Computed values

| compound | symmetry | system | theory | result |
|---|---|---|---|---|
| monoclinic La<sub>2</sub>SrC<sub>6</sub> | P2<sub>1</sub>/c, #14 | temperature: 900, bands: hse06, carriers: electrons, doping: 19 | AMSET without the carriers' screening of phonons (r2SCAN's bands fitted to HSE06's, with spin-orbit coupling) | S (AMSET, n<sub>e</sub> = 10¹⁹ cm⁻³, T = 900 K) -480 μV K⁻¹; (S²σ)_max (n-type, T = 900 K, AMSET) 11.0 μW/(cm K²); (S²σ)_max along the best-performing axis (n-type, T = 900 K, AMSET) 22.5 μW/(cm K²); n-type power factor anisotropy at 900 K (AMSET, best-axis peak over worst-axis value at the same doping) 12.0; maximum figure of merit zT under electron doping at 900 K using an assumed lattice thermal conductivity 0.71 |
| rhombohedral MgTe | R-3m, #166 | temperature: 900, bands: hse06, carriers: electrons, doping: 19 | AMSET without the carriers' screening of phonons (r2SCAN's bands fitted to HSE06's, with spin-orbit coupling) | S (AMSET, n<sub>e</sub> = 10¹⁹ cm⁻³, T = 900 K) -401 μV K⁻¹; (S²σ)_max (n-type, T = 900 K, AMSET) 9.9 μW/(cm K²); (S²σ)_max along the best-performing axis (n-type, T = 900 K, AMSET) 14.6 μW/(cm K²); n-type power factor anisotropy at 900 K (AMSET, best-axis peak over worst-axis value at the same doping) 21.1; maximum figure of merit zT under electron doping at 900 K using an assumed lattice thermal conductivity 0.59 |
| monoclinic Se<sub>2</sub>S | C2, #5 | temperature: 900, bands: hse06, carriers: electrons, doping: 19 | AMSET without the carriers' screening of phonons (r2SCAN's bands fitted to HSE06's, with spin-orbit coupling) | S (AMSET, n<sub>e</sub> = 10¹⁹ cm⁻³, T = 900 K) -526 μV K⁻¹; (S²σ)_max (n-type, T = 900 K, AMSET) 14.1 μW/(cm K²); (S²σ)_max along the best-performing axis (n-type, T = 900 K, AMSET) 29.9 μW/(cm K²); n-type power factor anisotropy at 900 K (AMSET, best-axis peak over worst-axis value at the same doping) 5.2; maximum figure of merit zT under electron doping at 900 K using an assumed lattice thermal conductivity 0.68 |
| TlW3Re3Se8 | R3 | temperature: 900, bands: hse06, carriers: electrons, doping: 19 | AMSET without the carriers' screening of phonons (r2SCAN's bands fitted to HSE06's, with spin-orbit coupling) | S (AMSET, n<sub>e</sub> = 10¹⁹ cm⁻³, T = 900 K) -471 μV K⁻¹; (S²σ)_max (n-type, T = 900 K, AMSET) 6.1 μW/(cm K²); (S²σ)_max along the best-performing axis (n-type, T = 900 K, AMSET) 6.4 μW/(cm K²); n-type power factor anisotropy at 900 K (AMSET, best-axis peak over worst-axis value at the same doping) 1.1; maximum figure of merit zT under electron doping at 900 K using an assumed lattice thermal conductivity 0.48 |
| monoclinic CdCu<sub>2</sub>SiTeS<sub>3</sub> | Cm, #8 | - | AMSET without the carriers' screening of phonons (r2SCAN's bands fitted to HSE06's, with spin-orbit coupling) | S (AMSET, n<sub>e</sub> = 10¹⁹ cm⁻³, T = 900 K) -262 μV K⁻¹; Fröhlich scattering rate for electrons in the pristine material at 900 K 108.3 per ps |
| Sb2Se2S | Pnma | temperature: 900, bands: hse06, carriers: electrons, doping: 19 | AMSET without the carriers' screening of phonons (r2SCAN's bands fitted to HSE06's, with spin-orbit coupling) | S (AMSET, n<sub>e</sub> = 10¹⁹ cm⁻³, T = 900 K) -414 μV K⁻¹; (S²σ)_max (n-type, T = 900 K, AMSET) 7.6 μW/(cm K²); (S²σ)_max along the best-performing axis (n-type, T = 900 K, AMSET) 18.8 μW/(cm K²); n-type power factor anisotropy at 900 K (AMSET, best-axis peak over worst-axis value at the same doping) 17.4; maximum figure of merit zT under electron doping at 900 K using an assumed lattice thermal conductivity 0.54 |
| scheelite-type RbTcO4 | I41/a | temperature: 900, bands: hse06, carriers: electrons, doping: 19 | AMSET without the carriers' screening of phonons (r2SCAN's bands fitted to HSE06's, with spin-orbit coupling) | S (AMSET, n<sub>e</sub> = 10¹⁹ cm⁻³, T = 900 K) -604 μV K⁻¹; (S²σ)_max (n-type, T = 900 K, AMSET) 0.5 μW/(cm K²); (S²σ)_max along the best-performing axis (n-type, T = 900 K, AMSET) 0.7 μW/(cm K²); n-type power factor anisotropy at 900 K (AMSET, best-axis peak over worst-axis value at the same doping) 4.9; maximum figure of merit zT under electron doping at 900 K using an assumed lattice thermal conductivity 0.05 |
| rhombohedral LaNa<sub>6</sub>Sb<sub>3</sub> | R-3m, #166 | temperature: 900, bands: hse06, carriers: electrons, doping: 19 | AMSET without the carriers' screening of phonons (r2SCAN's bands fitted to HSE06's, with spin-orbit coupling) | S (AMSET, n<sub>e</sub> = 10¹⁹ cm⁻³, T = 900 K) -494 μV K⁻¹; (S²σ)_max (n-type, T = 900 K, AMSET) 14.0 μW/(cm K²); (S²σ)_max along the best-performing axis (n-type, T = 900 K, AMSET) 20.3 μW/(cm K²); n-type power factor anisotropy at 900 K (AMSET, best-axis peak over worst-axis value at the same doping) 12.0; maximum figure of merit zT under electron doping at 900 K using an assumed lattice thermal conductivity 0.86 |
| wurtzite GaSb | P63mc | temperature: 900, carriers: electrons, doping: 19 | AMSET, without screening, in r2SCAN with spin-orbit coupling | S (AMSET, n<sub>e</sub> = 10¹⁹ cm⁻³, T = 900 K) -216 μV K⁻¹ |
| rhombohedral MoO<sub>3</sub> | R-3, #148 | temperature: 900, bands: hse06, carriers: electrons, doping: 19 | AMSET without the carriers' screening of phonons (r2SCAN's bands fitted to HSE06's, with spin-orbit coupling) | S (AMSET, n<sub>e</sub> = 10¹⁹ cm⁻³, T = 900 K) -587 μV K⁻¹ |
| tetragonal MgAs<sub>4</sub> | P4<sub>1</sub>2<sub>1</sub>2, #92 | temperature: 900, bands: hse06, carriers: electrons, doping: 19 | AMSET without the carriers' screening of phonons (r2SCAN's bands fitted to HSE06's, with spin-orbit coupling) | S (AMSET, n<sub>e</sub> = 10¹⁹ cm⁻³, T = 900 K) -526 μV K⁻¹; (S²σ)_max (n-type, T = 900 K, AMSET) 39.3 μW/(cm K²); (S²σ)_max along the best-performing axis (n-type, T = 900 K, AMSET) 52.3 μW/(cm K²); n-type power factor anisotropy at 900 K (AMSET, best-axis peak over worst-axis value at the same doping) 3.7; maximum figure of merit zT under electron doping at 900 K using an assumed lattice thermal conductivity 1.63 |
| triclinic Si<sub>2</sub>Te<sub>3</sub> | P1, #1 | temperature: 900, bands: hse06, carriers: electrons, doping: 19 | AMSET without the carriers' screening of phonons (r2SCAN's bands fitted to HSE06's, with spin-orbit coupling) | S (AMSET, n<sub>e</sub> = 10¹⁹ cm⁻³, T = 900 K) -532 μV K⁻¹; (S²σ)_max (n-type, T = 900 K, AMSET) 3.3 μW/(cm K²); (S²σ)_max along the best-performing axis (n-type, T = 900 K, AMSET) 4.7 μW/(cm K²); n-type power factor anisotropy at 900 K (AMSET, best-axis peak over worst-axis value at the same doping) 2.3; maximum figure of merit zT under electron doping at 900 K using an assumed lattice thermal conductivity 0.27 |
| Sr2HfSe4 | Pbam | temperature: 900, bands: hse06, carriers: electrons, doping: 19 | AMSET without the carriers' screening of phonons (r2SCAN's bands fitted to HSE06's, with spin-orbit coupling) | S (AMSET, n<sub>e</sub> = 10¹⁹ cm⁻³, T = 900 K) -461 μV K⁻¹; (S²σ)_max (n-type, T = 900 K, AMSET) 5.4 μW/(cm K²); (S²σ)_max along the best-performing axis (n-type, T = 900 K, AMSET) 16.4 μW/(cm K²); n-type power factor anisotropy at 900 K (AMSET, best-axis peak over worst-axis value at the same doping) 588.3; maximum figure of merit zT under electron doping at 900 K using an assumed lattice thermal conductivity 0.38 |
| triclinic Mo<sub>2</sub>KO<sub>4</sub> | P-1, #2 | temperature: 900, bands: hse06, carriers: electrons, doping: 19 | AMSET without the carriers' screening of phonons (r2SCAN's bands fitted to HSE06's, with spin-orbit coupling) | S (AMSET, n<sub>e</sub> = 10¹⁹ cm⁻³, T = 900 K) -602 μV K⁻¹; (S²σ)_max (n-type, T = 900 K, AMSET) 2.6 μW/(cm K²); (S²σ)_max along the best-performing axis (n-type, T = 900 K, AMSET) 7.0 μW/(cm K²); n-type power factor anisotropy at 900 K (AMSET, best-axis peak over worst-axis value at the same doping) 200.4; maximum figure of merit zT under electron doping at 900 K using an assumed lattice thermal conductivity 0.22 |
| cubic Zn<sub>3</sub>As<sub>2</sub>Se<sub>6</sub> | I-43m, #217 | temperature: 900, bands: hse06, carriers: electrons, doping: 19 | AMSET without the carriers' screening of phonons (r2SCAN's bands fitted to HSE06's, with spin-orbit coupling) | S (AMSET, n<sub>e</sub> = 10¹⁹ cm⁻³, T = 900 K) -442 μV K⁻¹; (S²σ)_max (n-type, T = 900 K, AMSET) 5.3 μW/(cm K²); (S²σ)_max along the best-performing axis (n-type, T = 900 K, AMSET) 5.3 μW/(cm K²); n-type power factor anisotropy at 900 K (AMSET, best-axis peak over worst-axis value at the same doping) 1.0; maximum figure of merit zT under electron doping at 900 K using an assumed lattice thermal conductivity 0.36 |
| tetragonal Bi<sub>2</sub>PtSr<sub>4</sub> | I-42d, #122 | temperature: 900, bands: hse06, carriers: electrons, doping: 19 | AMSET without the carriers' screening of phonons (r2SCAN's bands fitted to HSE06's, with spin-orbit coupling) | S (AMSET, n<sub>e</sub> = 10¹⁹ cm⁻³, T = 900 K) -395 μV K⁻¹; (S²σ)_max (n-type, T = 900 K, AMSET) 12.0 μW/(cm K²); (S²σ)_max along the best-performing axis (n-type, T = 900 K, AMSET) 22.1 μW/(cm K²); n-type power factor anisotropy at 900 K (AMSET, best-axis peak over worst-axis value at the same doping) 3.2; maximum figure of merit zT under electron doping at 900 K using an assumed lattice thermal conductivity 0.88 |
| CuScTe2 | P3m1 | temperature: 900, bands: hse06, carriers: electrons, doping: 19 | AMSET without the carriers' screening of phonons (r2SCAN's bands fitted to HSE06's, with spin-orbit coupling) | S (AMSET, n<sub>e</sub> = 10¹⁹ cm⁻³, T = 900 K) -369 μV K⁻¹; (S²σ)_max (n-type, T = 900 K, AMSET) 43.4 μW/(cm K²); (S²σ)_max along the best-performing axis (n-type, T = 900 K, AMSET) 63.2 μW/(cm K²); n-type power factor anisotropy at 900 K (AMSET, best-axis peak over worst-axis value at the same doping) 14.2; maximum figure of merit zT under electron doping at 900 K using an assumed lattice thermal conductivity 1.76 |
| triclinic Mo<sub>2</sub>NaO<sub>4</sub> | P-1, #2 | temperature: 900, bands: hse06, carriers: electrons, doping: 19 | AMSET without the carriers' screening of phonons (r2SCAN's bands fitted to HSE06's, with spin-orbit coupling) | S (AMSET, n<sub>e</sub> = 10¹⁹ cm⁻³, T = 900 K) -385 μV K⁻¹; (S²σ)_max (n-type, T = 900 K, AMSET) 7.0 μW/(cm K²); (S²σ)_max along the best-performing axis (n-type, T = 900 K, AMSET) 20.6 μW/(cm K²); n-type power factor anisotropy at 900 K (AMSET, best-axis peak over worst-axis value at the same doping) 1000; maximum figure of merit zT under electron doping at 900 K using an assumed lattice thermal conductivity 0.54 |
| tetragonal ZnAc<sub>2</sub>BaTe<sub>5</sub> | I4/mcm, #140 | temperature: 900, bands: hse06, carriers: electrons, doping: 19 | AMSET without the carriers' screening of phonons (r2SCAN's bands fitted to HSE06's, with spin-orbit coupling) | S (AMSET, n<sub>e</sub> = 10¹⁹ cm⁻³, T = 900 K) -345 μV K⁻¹; (S²σ)_max (n-type, T = 900 K, AMSET) 2.5 μW/(cm K²); (S²σ)_max along the best-performing axis (n-type, T = 900 K, AMSET) 3.9 μW/(cm K²); n-type power factor anisotropy at 900 K (AMSET, best-axis peak over worst-axis value at the same doping) 75.2; maximum figure of merit zT under electron doping at 900 K using an assumed lattice thermal conductivity 0.20 |
| rhombohedral ScCsTe<sub>2</sub> | R-3m, #166 | temperature: 900, bands: hse06, carriers: electrons, doping: 19 | AMSET without the carriers' screening of phonons (r2SCAN's bands fitted to HSE06's, with spin-orbit coupling) | S (AMSET, n<sub>e</sub> = 10¹⁹ cm⁻³, T = 900 K) -486 μV K⁻¹; (S²σ)_max (n-type, T = 900 K, AMSET) 11.2 μW/(cm K²); (S²σ)_max along the best-performing axis (n-type, T = 900 K, AMSET) 15.3 μW/(cm K²); n-type power factor anisotropy at 900 K (AMSET, best-axis peak over worst-axis value at the same doping) 5.1; maximum figure of merit zT under electron doping at 900 K using an assumed lattice thermal conductivity 0.68 |
| hexagonal Mo<sub>3</sub>Zn<sub>2</sub>O<sub>8</sub> | P6<sub>3</sub>mc, #186 | temperature: 900, bands: hse06, carriers: electrons, doping: 19 | AMSET without the carriers' screening of phonons (r2SCAN's bands fitted to HSE06's, with spin-orbit coupling) | S (AMSET, n<sub>e</sub> = 10¹⁹ cm⁻³, T = 900 K) -638 μV K⁻¹; (S²σ)_max (n-type, T = 900 K, AMSET) 1.2 μW/(cm K²); (S²σ)_max along the best-performing axis (n-type, T = 900 K, AMSET) 1.6 μW/(cm K²); n-type power factor anisotropy at 900 K (AMSET, best-axis peak over worst-axis value at the same doping) 5.8; maximum figure of merit zT under electron doping at 900 K using an assumed lattice thermal conductivity 0.11 |
| rhombohedral La<sub>2</sub>GeI<sub>2</sub> | R-3m, #166 | temperature: 900, bands: hse06, carriers: electrons, doping: 19 | AMSET without the carriers' screening of phonons (r2SCAN's bands fitted to HSE06's, with spin-orbit coupling) | S (AMSET, n<sub>e</sub> = 10¹⁹ cm⁻³, T = 900 K) -371 μV K⁻¹; (S²σ)_max (n-type, T = 900 K, AMSET) 21.0 μW/(cm K²); (S²σ)_max along the best-performing axis (n-type, T = 900 K, AMSET) 31.5 μW/(cm K²); n-type power factor anisotropy at 900 K (AMSET, best-axis peak over worst-axis value at the same doping) 291.0; maximum figure of merit zT under electron doping at 900 K using an assumed lattice thermal conductivity 1.10 |
| AgCuB2Se4 | P2221 | temperature: 900, bands: hse06, carriers: electrons, doping: 19 | AMSET without the carriers' screening of phonons (r2SCAN's bands fitted to HSE06's, with spin-orbit coupling) | S (AMSET, n<sub>e</sub> = 10¹⁹ cm⁻³, T = 900 K) -336 μV K⁻¹; (S²σ)_max (n-type, T = 900 K, AMSET) 10.6 μW/(cm K²); (S²σ)_max along the best-performing axis (n-type, T = 900 K, AMSET) 19.1 μW/(cm K²); n-type power factor anisotropy at 900 K (AMSET, best-axis peak over worst-axis value at the same doping) 6.3; maximum figure of merit zT under electron doping at 900 K using an assumed lattice thermal conductivity 0.66 |
| hexagonal CaPo | P6<sub>3</sub>/mmc, #194 | temperature: 900, bands: hse06, carriers: electrons, doping: 19 | AMSET without the carriers' screening of phonons (r2SCAN's bands fitted to HSE06's, with spin-orbit coupling) | S (AMSET, n<sub>e</sub> = 10¹⁹ cm⁻³, T = 900 K) -448 μV K⁻¹; (S²σ)_max (n-type, T = 900 K, AMSET) 15.4 μW/(cm K²); (S²σ)_max along the best-performing axis (n-type, T = 900 K, AMSET) 16.9 μW/(cm K²); n-type power factor anisotropy at 900 K (AMSET, best-axis peak over worst-axis value at the same doping) 1.4; maximum figure of merit zT under electron doping at 900 K using an assumed lattice thermal conductivity 0.86 |
| PbCuScS3 | Cmcm | temperature: 900, bands: hse06, carriers: electrons, doping: 19 | AMSET without the carriers' screening of phonons (r2SCAN's bands fitted to HSE06's, with spin-orbit coupling) | S (AMSET, n<sub>e</sub> = 10¹⁹ cm⁻³, T = 900 K) -536 μV K⁻¹; (S²σ)_max (n-type, T = 900 K, AMSET) 6.0 μW/(cm K²); (S²σ)_max along the best-performing axis (n-type, T = 900 K, AMSET) 9.1 μW/(cm K²); n-type power factor anisotropy at 900 K (AMSET, best-axis peak over worst-axis value at the same doping) 2.9; maximum figure of merit zT under electron doping at 900 K using an assumed lattice thermal conductivity 0.45 |
| tetragonal CdCu<sub>2</sub>O<sub>4</sub> | I4<sub>1</sub>/a, #88 | temperature: 900, bands: hse06, carriers: electrons, doping: 19 | AMSET without the carriers' screening of phonons (r2SCAN's bands fitted to HSE06's, with spin-orbit coupling) | S (AMSET, n<sub>e</sub> = 10¹⁹ cm⁻³, T = 900 K) -510 μV K⁻¹; (S²σ)_max (n-type, T = 900 K, AMSET) 14.5 μW/(cm K²); (S²σ)_max along the best-performing axis (n-type, T = 900 K, AMSET) 15.6 μW/(cm K²); n-type power factor anisotropy at 900 K (AMSET, best-axis peak over worst-axis value at the same doping) 1.3; maximum figure of merit zT under electron doping at 900 K using an assumed lattice thermal conductivity 0.87 |
| monoclinic GaBa<sub>3</sub>N<sub>3</sub> | P2<sub>1</sub>/c, #14 | temperature: 900, bands: hse06, carriers: electrons, doping: 19 | AMSET without the carriers' screening of phonons (r2SCAN's bands fitted to HSE06's, with spin-orbit coupling) | S (AMSET, n<sub>e</sub> = 10¹⁹ cm⁻³, T = 900 K) -504 μV K⁻¹; (S²σ)_max (n-type, T = 900 K, AMSET) 3.4 μW/(cm K²); (S²σ)_max along the best-performing axis (n-type, T = 900 K, AMSET) 3.7 μW/(cm K²); n-type power factor anisotropy at 900 K (AMSET, best-axis peak over worst-axis value at the same doping) 1.2 |
| tetragonal Sn<sub>4</sub>Ag<sub>3</sub>SiP<sub>6</sub> | I-42m, #121 | temperature: 900, bands: hse06, carriers: electrons, doping: 19 | AMSET without the carriers' screening of phonons (r2SCAN's bands fitted to HSE06's, with spin-orbit coupling) | S (AMSET, n<sub>e</sub> = 10¹⁹ cm⁻³, T = 900 K) -339 μV K⁻¹; (S²σ)_max (n-type, T = 900 K, AMSET) 24.9 μW/(cm K²); (S²σ)_max along the best-performing axis (n-type, T = 900 K, AMSET) 29.1 μW/(cm K²); n-type power factor anisotropy at 900 K (AMSET, best-axis peak over worst-axis value at the same doping) 1.8; maximum figure of merit zT under electron doping at 900 K using an assumed lattice thermal conductivity 1.25 |
| monoclinic InAu<sub>3</sub>O<sub>6</sub> | C2/m, #12 | temperature: 900, bands: hse06, carriers: electrons, doping: 19 | AMSET without the carriers' screening of phonons (r2SCAN's bands fitted to HSE06's, with spin-orbit coupling) | S (AMSET, n<sub>e</sub> = 10¹⁹ cm⁻³, T = 900 K) -524 μV K⁻¹; (S²σ)_max (n-type, T = 900 K, AMSET) 7.9 μW/(cm K²); (S²σ)_max along the best-performing axis (n-type, T = 900 K, AMSET) 12.4 μW/(cm K²); n-type power factor anisotropy at 900 K (AMSET, best-axis peak over worst-axis value at the same doping) 5.9; maximum figure of merit zT under electron doping at 900 K using an assumed lattice thermal conductivity 0.57 |
| rhombohedral CsGe<sub>7</sub>P<sub>15</sub> | R3m, #160 | temperature: 900, bands: hse06, carriers: electrons, doping: 19 | AMSET without the carriers' screening of phonons (r2SCAN's bands fitted to HSE06's, with spin-orbit coupling) | S (AMSET, n<sub>e</sub> = 10¹⁹ cm⁻³, T = 900 K) -457 μV K⁻¹; (S²σ)_max (n-type, T = 900 K, AMSET) 40.8 μW/(cm K²); (S²σ)_max along the best-performing axis (n-type, T = 900 K, AMSET) 49.0 μW/(cm K²); n-type power factor anisotropy at 900 K (AMSET, best-axis peak over worst-axis value at the same doping) 1.3; maximum figure of merit zT under electron doping at 900 K using an assumed lattice thermal conductivity 1.88 |
| rhombohedral ordered Mg<sub>0.5</sub>Cd<sub>0.5</sub>Te<sub>2</sub> | R-3, #148 | temperature: 900, bands: hse06, carriers: electrons, doping: 19 | AMSET without the carriers' screening of phonons (r2SCAN's bands fitted to HSE06's, with spin-orbit coupling) | S (AMSET, n<sub>e</sub> = 10¹⁹ cm⁻³, T = 900 K) -479 μV K⁻¹; (S²σ)_max (n-type, T = 900 K, AMSET) 7.2 μW/(cm K²); (S²σ)_max along the best-performing axis (n-type, T = 900 K, AMSET) 7.4 μW/(cm K²); n-type power factor anisotropy at 900 K (AMSET, best-axis peak over worst-axis value at the same doping) 1.1; maximum figure of merit zT under electron doping at 900 K using an assumed lattice thermal conductivity 0.58 |
| rhombohedral LaLi<sub>6</sub>As<sub>3</sub> | R-3m, #166 | temperature: 900, bands: hse06, carriers: electrons, doping: 19 | AMSET without the carriers' screening of phonons (r2SCAN's bands fitted to HSE06's, with spin-orbit coupling) | S (AMSET, n<sub>e</sub> = 10¹⁹ cm⁻³, T = 900 K) -435 μV K⁻¹; (S²σ)_max (n-type, T = 900 K, AMSET) 17.6 μW/(cm K²); (S²σ)_max along the best-performing axis (n-type, T = 900 K, AMSET) 25.8 μW/(cm K²); n-type power factor anisotropy at 900 K (AMSET, best-axis peak over worst-axis value at the same doping) 11.7; maximum figure of merit zT under electron doping at 900 K using an assumed lattice thermal conductivity 0.85 |